Calculated properties

Crystal, Space group, Case, Theory, Remark, Average strain perpendicular to the loading direction [%]
W2MoCrN4, P-3m1, -2% uniaxial strain along [0001], r2SCAN, doubtful, 0.485
AlSc₂N₃, #164, under uniaxial strain of +0.8% in the [0001] direction, PBEsol, -, -0.132
Sc₂Ge₂Te₅, #164, under uniaxial strain of +0.5% in the [11-20] direction, rev-vdW-DF2, -, -0.129
AlGaNAs, #156, under uniaxial strain of +3% in the [1-100] direction, PBEsol, -, -0.984